Computed values

According to rev-vdW-DF2, the reaction AlH(CH3)2* → Al(CH3)2* + H* on Al-terminated RuAl(100) precovered with 1.9 chd per nm² (1.61 nm² cell, chd: 1,3-cyclohexadiene) (remark: this method puts whole depositions too far uphill; the program warned about an electronic state) has a reaction energy E_rxn, non-interacting separate adsorbates of 0.62 eV. According to r²SCAN+rVV10, a 5-atom Fe cluster on β-Si3N4(10-10) with 4.5 NH2 and 4.5 NH per nm² (lowest flat-lying form) (remark: may include a change of the surface itself; the flat form isn't level) has a minimum intra-cluster Fe-Fe bond length of 2.23 Å, a shortest distance to a surface N atom of 2.09 Å, a net Bader charge of the cluster of 0.10 e, a ms of the cluster (Hirshfeld, net) of 15.9 Bohr magnetons and a cluster–support adhesion energy, E_adh (gas-phase cluster fixed in the adsorbed geometry as reference, positive for binding) of 3.08 eV. At the r²SCAN on PBEsol geometries level, In randomly substituted for Si in titanium disilicide (TiSi2) [Fddd] (defect-to-lattice-site ratio 11.9:100, corresponding to 18% of the silicon positions) shows a rough proportion of the projected density of states (PDOS) at the Fermi energy due to titanium of 76 %, a rough proportion of the projected density of states (PDOS) at the Fermi energy due to silicon of 12 % and a rough proportion of the projected density of states (PDOS) at the Fermi energy due to indium of 12 %. At the r²SCAN+rVV10//rev-vdW-DF2 level, the reaction H2* → 2 H* on Cl-precovered (9.5 nm⁻²), Si-terminated NiSi2(111) (surface cell area 1.15 nm²) (remark: not checked against measurements; the surface itself rearranges) shows a reaction energy E_rxn, non-interacting separate adsorbates of -0.33 eV.